Y₂LaGaN (space group P4/mmm) by HSE06 (remark: doubtful: it includes the strain energy of another functional's geometry) -> ΔEf -0.99 eV per atom
Cd₅SSe₃Te (space group R3m) by r²SCAN+rVV10 (remark: doubtful: it includes the strain energy of another functional's geometry) -> ΔEf -0.68 eV per atom
Ba2SrLu4O9 (space group R3) by rVV10 (remark: doubtful: it includes the strain energy of another functional's geometry) -> ΔEf -3.43 eV per atom
Al₄As₃Bi (space group P4̄3m) by PBEsol -> ΔEf -0.25 eV per atom
NdNi₄Ag (space group F4̄3m) by OFR2 -> ΔEf -0.20 eV per atom
Sn₂PtTe₆ (space group P3̄m1) by LDA -> ΔEf -0.23 eV per atom
Rb2PdSSe (space group Imm2) by LDA -> ΔEf -0.98 eV per atom
CaMg₂NBi (space group P4/mmm) by r²SCAN+D3(BJ) -> ΔEf -0.85 eV per atom
TiPt₄Al₃ (space group I4/mmm) by PBEsol -> ΔEf -0.94 eV per atom
BaZnAuGa₂ (space group Imm2) by HSE06 -> ΔEf -0.49 eV per atom
BaMgNa₂V₂O₈ (space group P3̄) by HSE06 -> ΔEf -2.64 eV per atom
Ta4AlGe (space group I422) by HSE06 -> ΔEf -0.37 eV per atom